With r²SCAN, we obtain for HfNbNiSi₃ (Amm2, no. 38) a D_calc of 7.506 g/cm³, a mean nearest-neighbour distance of 2.519 Å, a lattice constant a of 3.638 Å, a b lattice parameter of 3.720 Å, a c-axis length of 13.55 Å and an avg. NN distance at the Nb site (10 neighbors) of 2.654 Å.
With GGA-PBEsol, we obtain for SrLaAu₂Ga₂ (P-3m1, no. 164) (remark: doubtful) a D_calc of 8.860 g/cm³, a mean nearest-neighbour distance of 2.849 Å, a lattice constant a of 4.554 Å and a c-axis length of 7.928 Å.
With r²SCAN, we obtain for Cu₂GaAlS₃Se (P1, no. 1) a D_calc of 4.306 g/cm³, a mean nearest-neighbour distance of 2.294 Å, a lattice constant a of 5.374 Å, a b lattice parameter of 5.385 Å, a c-axis length of 6.524 Å and an avg. NN distance at the Ga site (4 neighbors) of 2.326 Å.
Calculations on K₂ScTlI₆ (R3, no. 146) with r²SCAN yield a D_calc of 3.995 g/cm³, a mean nearest-neighbour distance of 3.081 Å, a lattice constant a of 8.523 Å, a c-axis length of 21.58 Å and an avg. NN distance at the Sc site (6 neighbors) of 2.912 Å.
Calculations on CoTe₅ (P2/m, no. 10) with GGA-PBEsol yield a D_calc of 7.061 g/cm³, a mean nearest-neighbour distance of 2.754 Å, a lattice constant a of 3.868 Å, a b lattice parameter of 5.854 Å, a c-axis length of 7.449 Å and a β angle of the conventional unit cell of 103.7 °.
Calculations on LaMg₂Cu₂ (I4/mmm, no. 139) with r²SCAN yield a D_calc of 4.961 g/cm³, a mean nearest-neighbour distance of 2.737 Å, a lattice constant a of 4.136 Å, a c-axis length of 12.31 Å and an avg. NN distance at the La site (16 neighbors) of 3.443 Å.
Calculations on HfNbGe₂ (R-3m, no. 166) with r²SCAN yield a D_calc of 9.171 g/cm³, a mean nearest-neighbour distance of 2.648 Å, a lattice constant a of 3.749 Å, a c-axis length of 18.59 Å and an avg. NN distance at the Nb site (6 neighbors) of 2.633 Å.
With r²SCAN, we obtain for LaCo2PbSi (I4mm) a D_calc of 8.653 g/cm³, a mean nearest-neighbour distance of 2.484 Å, a lattice constant a of 4.076 Å, a c-axis length of 11.37 Å and an avg. NN distance at the Pb site (4 neighbors) of 2.603 Å.
Calculations on Mg₄InGaAs₂N₈ (Pm, no. 6) with r²SCAN yield a D_calc of 4.597 g/cm³, a mean nearest-neighbour distance of 1.892 Å, a lattice constant a of 5.261 Å, a b lattice parameter of 6.467 Å, a c-axis length of 5.772 Å and a β angle of the conventional unit cell of 90.02 °.
Calculations on Tl₄ICl₃ (Cm, no. 8) with r²SCAN+rVV10 yield a D_calc of 6.834 g/cm³, a mean nearest-neighbour distance of 3.052 Å, a lattice constant a of 8.547 Å, a b lattice parameter of 9.898 Å, a c-axis length of 6.500 Å and a β angle of the conventional unit cell of 111.8 °.
With r²SCAN, we obtain for Rb₂KPdCl₂F₄ (I4/m, no. 87) a D_calc of 3.442 g/cm³, a mean nearest-neighbour distance of 2.405 Å, a lattice constant a of 6.405 Å, a c-axis length of 10.90 Å, an average nearest-neighbor distance for fluorine atoms of 1.979 Å and an average nearest-neighbor distance for chlorine atoms of 2.532 Å.
Calculations on alpha-MnSe with r²SCAN (remark: not the ground state) yield a D_calc of 5.436 g/cm³, a mean nearest-neighbour distance of 2.735 Å, a lattice constant a of 5.470 Å and an avg. NN distance at the Mn site (6 neighbors) of 2.735 Å. In the lab, it shows a density of 5.59 g/cm³ and a = 5.448 Å (NaCl type).
Calculations on Zr₄Nb₄AlGa₃ (Amm2, no. 38) with r²SCAN yield a D_calc of 7.073 g/cm³, a mean nearest-neighbour distance of 2.787 Å, a lattice constant a of 5.470 Å, a b lattice parameter of 5.468 Å, a c-axis length of 15.27 Å and an average nearest-neighbor distance around Ga (CN = 9) of 2.821 Å.
With GGA-PBEsol, we obtain for Pb₃PO₄F₃ (P1, no. 1) a D_calc of 6.299 g/cm³, a mean nearest-neighbour distance of 1.944 Å, a lattice constant a of 4.570 Å, a b lattice parameter of 7.160 Å, a c-axis length of 7.366 Å and an avg. NN distance at the Pb site (3 neighbors) of 2.365 Å.
Calculations on MgZr₂C (R3m, no. 160) with r²SCAN yield a D_calc of 4.749 g/cm³, a mean nearest-neighbour distance of 2.548 Å, a lattice constant a of 3.330 Å, a c-axis length of 23.89 Å and an avg. NN distance at the Zr site (3 neighbors) of 2.289 Å.
Calculations on Pd₄InGaAl₄ (C2/m, no. 12) with r²SCAN yield a D_calc of 7.133 g/cm³, a mean nearest-neighbour distance of 2.519 Å, a lattice constant a of 12.79 Å, a b lattice parameter of 4.303 Å, a c-axis length of 7.497 Å and a β angle of the conventional unit cell of 125.8 °.
With r²SCAN+D3(BJ), we obtain for InAl₂Se₃ (C2/m, no. 12) a D_calc of 4.205 g/cm³, a mean nearest-neighbour distance of 2.463 Å, a lattice constant a of 17.47 Å, a b lattice parameter of 3.802 Å, a c-axis length of 9.963 Å and a β angle of the conventional unit cell of 104.4 °.
With GGA-PBEsol, we obtain for AuPd₂Sn (P3m1, no. 156) a D_calc of 12.60 g/cm³, a mean nearest-neighbour distance of 2.725 Å, a lattice constant a of 3.065 Å, a c-axis length of 8.564 Å and an avg. NN distance at the Pd site (12 neighbors) of 2.905 Å.
With r²SCAN, we obtain for VAu₄ (I4/m, no. 87) (remark: not the ground state) a D_calc of 16.46 g/cm³, a mean nearest-neighbour distance of 2.833 Å, a lattice constant a of 6.496 Å, a c-axis length of 4.012 Å and an avg. NN distance at the V site (12 neighbors) of 2.869 Å. As measured, VAu4 (I4/m) has a = 6.4, c = 3.98 Å (Ni4Mo type).
With r²SCAN, we obtain for Pt5Tl (Cmmm) a D_calc of 20.08 g/cm³, a mean nearest-neighbour distance of 2.792 Å, a lattice constant a of 4.093 Å, a b lattice parameter of 12.07 Å, a c-axis length of 3.950 Å and an avg. NN distance at the Tl site (12 neighbors) of 2.860 Å.
Calculations on In₂AlAs₂Sb (P3m1, no. 156) with r²SCAN yield a D_calc of 5.093 g/cm³, a mean nearest-neighbour distance of 2.622 Å, a lattice constant a of 4.318 Å, a c-axis length of 10.67 Å and an avg. NN distance at the As site (4 neighbors) of 2.623 Å.
With GGA-PBEsol, we obtain for NbPdGe (P-62m, no. 189) a D_calc of 9.659 g/cm³, a mean nearest-neighbour distance of 2.553 Å, a lattice constant a of 6.520 Å, a c-axis length of 3.809 Å and an avg. NN distance at the Nb site (11 neighbors) of 2.866 Å.
With r²SCAN, we obtain for VNb₂CN₂ (I4/mmm, no. 139) a D_calc of 7.360 g/cm³, a mean nearest-neighbour distance of 2.097 Å, a lattice constant a of 3.061 Å, a c-axis length of 13.33 Å and an avg. NN distance at the V site (6 neighbors) of 2.183 Å.
With r²SCAN, we obtain for LiSr₂AuO₄ (P4/mmm, no. 123) a D_calc of 6.585 g/cm³, a mean nearest-neighbour distance of 2.177 Å, a lattice constant a of 5.716 Å, a c-axis length of 3.420 Å and an avg. NN distance at the Au site (4 neighbors) of 2.019 Å.